Computed values

V_O defect in amorphous In-Ga oxide, In/Ga = 2/1 (180-atom supercell, sample 2, E_F at the CBM, referenced to ½O2) was studied in HSE06 (relaxed in HSE06) (remark: a learned potential made the glass; not checked against measurements), where its site-minimum formation energy, charge +2 equals 1.70 eV and its site-minimum formation energy, charge 0 equals 2.67 eV.
a-In-Ga-Zn-O (In:Ga:Zn = 2:2:1) containing an H_i defect (168-atom supercell, sample 5, E_F at the CBM, referenced to ½H2) was studied in HISS (remark: a learned potential made the glass; not checked against measurements; the trap may ionise in a larger cell; includes a lasting rearrangement of the glass), where its formation energy of a hydroxyl with two nearby trapped electrons at the most stable site in charge state -1 equals 0.33 eV.
oxygen vacancy in 3:1:1 amorphous In-Ga-Zn oxide (In:Ga:Zn cation ratio) (168-atom supercell, sample 5, E_F at the CBM, referenced to ½O2) was studied in HISS (remark: a learned potential made the glass; not checked against measurements), where its site-minimum formation energy, charge +2 equals 3.31 eV and its site-minimum formation energy, charge 0 equals 2.73 eV.
Within HISS, H_i defect in amorphous Ga-Zn oxide, cation ratio Ga:Zn = 1:1 (162-atom supercell, sample 1, E_F at the CBM, referenced to ½H2) (remark: a learned potential made the glass; not checked against measurements) is found to have a site-minimum formation energy, charge +1 of -0.21 eV and a most-stable-site formation energy (charge -1, only hydridic H counted at -1) of -0.83 eV.
V_O defect in amorphous In-Ga oxide, In/Ga = 1/1 (180-atom supercell, sample 8, E_F at the CBM, referenced to ½O2) was studied in HSE06 (relaxed in HSE06) (remark: a learned potential made the glass; not checked against measurements), where its site-minimum formation energy, charge 0 equals 2.55 eV.
Within HISS, H_i defect in amorphous Ga-Zn oxide, cation ratio Ga:Zn = 1:5 (150-atom supercell, sample 2, E_F at the CBM, referenced to ½H2) (remark: a learned potential made the glass; not checked against measurements) is found to have a site-minimum formation energy, charge +1 of -0.63 eV, a most-stable-site formation energy (charge -1, only hydridic H counted at -1) of -0.59 eV and a formation energy of a hydroxyl with two nearby trapped electrons at the most stable site in charge state -1 of -0.23 eV.
Within HISS, a-In-Ga-Zn-O (In:Ga:Zn = 3:2:1) containing an H_i defect (174-atom supercell, sample 8, E_F at the CBM, referenced to ½H2) (remark: a learned potential made the glass; not checked against measurements; includes a lasting rearrangement of the glass) is found to have a formation energy of a hydroxyl with two nearby trapped electrons at the most stable site in charge state -1 of -0.08 eV.
Within DD-PBE0, V_O defect in amorphous Ga-Zn oxide, Ga/Zn = 1/2 (156-atom supercell, sample 4, E_F at the CBM, referenced to ½O2) (remark: a learned potential made the glass; not checked against measurements) is found to have a site-minimum formation energy, charge +2 of 3.99 eV and a site-minimum formation energy, charge 0 of 2.95 eV.
interstitial H in amorphous In-Zn oxide (In:Zn = 1:2) (156-atom sample no. 1, Fermi level at the conduction band minimum, against ½H2) was studied in HISS (remark: a learned potential made the glass; not checked against measurements; includes a lasting rearrangement of the glass), where its formation energy of a hydroxyl with two nearby trapped electrons at the most stable site in charge state -1 equals 0.37 eV.
Within HISS, V_O defect in amorphous In-Zn oxide, In/Zn = 1/1 (162-atom supercell, sample 3, E_F at the CBM, referenced to ½O2) (remark: a learned potential made the glass; not checked against measurements) is found to have a site-minimum formation energy, charge +2 of 2.08 eV and a site-minimum formation energy, charge 0 of 3.09 eV.
Within HSE, oxygen vacancy in low-density amorphous InGaZnO4 (5.53 g/cm³) (168-atom supercell, sample 4, E_F at the CBM, referenced to ½O2) (remark: a learned potential made the glass; not checked against measurements) is found to have a site-minimum formation energy, charge 0 of 2.22 eV.
Within DD-PBE0, H_i defect in amorphous In-Ga oxide, cation ratio In:Ga = 1:5 (180-atom supercell, sample 6, E_F at the CBM, referenced to ½H2) (remark: a learned potential made the glass; not checked against measurements; includes a lasting rearrangement of the glass) is found to have a formation energy of a hydroxyl with two nearby trapped electrons at the most stable site in charge state -1 of -0.39 eV.
H_i defect in amorphous In-Ga oxide, cation ratio In:Ga = 1:2 (180-atom supercell, sample 5, E_F at the CBM, referenced to ½H2) was studied in HSE (remark: a learned potential made the glass; not checked against measurements), where its site-minimum formation energy, charge +1 equals -0.76 eV and its most-stable-site formation energy (charge -1, only hydridic H counted at -1) equals 0.58 eV.
interstitial hydrogen in amorphous In2O3 (180-atom supercell, sample 6, E_F at the CBM, referenced to ½H2) was studied in r²SCAN (remark: a learned potential made the glass; not checked against measurements; the trap may ionise in a larger cell; includes a lasting rearrangement of the glass), where its formation energy of a hydroxyl with two nearby trapped electrons at the most stable site in charge state -1 equals 0.82 eV.
Within r²SCAN, V_O defect in amorphous In-Zn oxide, In/Zn = 1/5 (150-atom supercell, sample 3, E_F at the CBM, referenced to ½O2) (remark: a learned potential made the glass; not checked against measurements) is found to have a site-minimum formation energy, charge 0 of 2.88 eV.
interstitial H in amorphous In-Ga-Zn oxide (In:Ga:Zn = 2:3:1) (174-atom sample no. 8, Fermi level at the conduction band minimum, against ½H2) was studied in HSE06 (relaxed in HSE06) (remark: a learned potential made the glass; not checked against measurements), where its site-minimum formation energy, charge +1 equals -0.95 eV, its most-stable-site formation energy (charge -1, only hydridic H counted at -1) equals 0.52 eV and its formation energy of a hydroxyl with two nearby trapped electrons at the most stable site in charge state -1 equals -0.11 eV.
Within HSE06 (relaxed in HSE06), a-In-Ga-Zn-O (In:Ga:Zn = 2:1:3) containing an H_i defect (162-atom supercell, sample 6, E_F at the CBM, referenced to ½H2) (remark: a learned potential made the glass; not checked against measurements) is found to have a site-minimum formation energy, charge +1 of -1.37 eV and a most-stable-site formation energy (charge -1, only hydridic H counted at -1) of 0.93 eV.
Within r²SCAN, a-In-Ga-Zn-O (In:Ga:Zn = 5:1:6) containing an H_i defect (162-atom supercell, sample 7, E_F at the CBM, referenced to ½H2) (remark: a learned potential made the glass; not checked against measurements; the trap may ionise in a larger cell; includes a lasting rearrangement of the glass) is found to have a formation energy of a hydroxyl with two nearby trapped electrons at the most stable site in charge state -1 of -0.01 eV.
a-In-Ga-Zn-O (In:Ga:Zn = 5:1:3) containing an H_i defect (168-atom supercell, sample 4, E_F at the CBM, referenced to ½H2) was studied in HSE (remark: a learned potential made the glass; not checked against measurements; includes a lasting rearrangement of the glass), where its formation energy of a hydroxyl with two nearby trapped electrons at the most stable site in charge state -1 equals 0.40 eV.
Within DD-PBE0, oxygen vacancy in 1:3:2 amorphous In-Ga-Zn oxide (In:Ga:Zn cation ratio) (168-atom supercell, sample 3, E_F at the CBM, referenced to ½O2) (remark: a learned potential made the glass; not checked against measurements) is found to have a site-minimum formation energy, charge +2 of 4.03 eV and a site-minimum formation energy, charge 0 of 2.49 eV.
Within HSE06 (relaxed in HSE06), H_i defect in amorphous Ga-Zn oxide, cation ratio Ga:Zn = 5:1 (174-atom supercell, sample 7, E_F at the CBM, referenced to ½H2) (remark: a learned potential made the glass; not checked against measurements) is found to have a site-minimum formation energy, charge +1 of -0.02 eV and a most-stable-site formation energy (charge -1, only hydridic H counted at -1) of 0.51 eV.
Within HSE, a-In-Ga-Zn-O (In:Ga:Zn = 4:2:3) containing an H_i defect (168-atom supercell, sample 1, E_F at the CBM, referenced to ½H2) (remark: a learned potential made the glass; not checked against measurements) is found to have a site-minimum formation energy, charge +1 of -1.28 eV, a most-stable-site formation energy (charge -1, only hydridic H counted at -1) of 0.93 eV and a formation energy of a hydroxyl with two nearby trapped electrons at the most stable site in charge state -1 of 0.82 eV.
V_O defect in amorphous Ga-Zn oxide, Ga/Zn = 2/1 (168-atom supercell, sample 7, E_F at the CBM, referenced to ½O2) was studied in r²SCAN (remark: a learned potential made the glass; not checked against measurements; corrected for the glass's own relaxation), where its site-minimum formation energy, charge +2 equals 2.70 eV.
Within HISS, oxygen vacancy in 1:3:6 amorphous In-Ga-Zn oxide (In:Ga:Zn cation ratio) (154-atom supercell, sample 6, E_F at the CBM, referenced to ½O2) (remark: a learned potential made the glass; not checked against measurements) is found to have a site-minimum formation energy, charge +2 of 3.44 eV and a site-minimum formation energy, charge 0 of 2.63 eV.